Calculated properties

In the lab, BiFeO3 (R3c) shows a Néel temperature of 643 K (bulk form). bismuth ferrite [#9] (transition: Néel) was studied in HSE06 fit to orders, Monte Carlo, where its Néel point from a fit to magnetic orders with the HSE06 hybrid functional equals 295 K.